Calculated properties

RuCoIrNiSi₈ (space group P2/m) was studied in vdW-DF-cx (remark: doubtful: it includes the strain energy of another functional's geometry), where its RuCo₂NiSi₈–RuIr₂NiSi₈ mixing energy (Cmmm endmembers as reference) equals 7.793 meV atom⁻¹.